First-principles data

r2SCAN run on GeHf2Si7Ti2 (space group C2), Zn substitutional on Ge (ZnGe), 1 of 4 replaced finished: electronic DOS in a window of about ±0.4 eV centered on the Fermi energy = 0.349 states/eV per atom
PBEsol run on intermetallic Ba2Pd4ZnIn3 (space group C222), neutral vacancy on the Pd sublattice (VPd) (site 2 of 3), 30-atom simulation cell, with respect to the elemental phases finished: E_f = 0.91 eV
r2SCAN+SOC run on GePtRu3Si3 (space group P4mm), (110) slab, thickness t = 4.2 Å finished: work function φ = 4.91 eV
optB88-vdW run on intermetallic Ru2Rh3Pt4 (space group C2/m) finished: calculated band gap = 0.00 eV
MS-B86bl run on intermetallic AgCu4Sn (space group F-43m), Pb substitutional on Sn (PbSn), 1 of 4 replaced (remark: doubtful: it includes the strain energy of another functional's geometry) finished: energy of substitution = 0.71 eV
r2SCAN run on Cd2SeTe5Zn4 (space group P1), neutral vacancy on the Zn sublattice (VZn) (site 1 of 4), 24-atom supercell finished: calculated widest band gap in the vicinity of the Fermi level = 1.127 eV, calculated E_gap (HOMO-LUMO) = 0.000 eV
PBEsol run on chalcopyrite silver aluminium sulfide, neutral vacancy on the Al sublattice (VAl), 40-atom simulation cell, with respect to the elemental phases finished: E_f = 5.55 eV
PBEsol run on MgCd3Te4 (space group Pmm2), Ga substituting for Cd (site 1 of 2), 1 in 12 finished: energy of substitution = 0.93 eV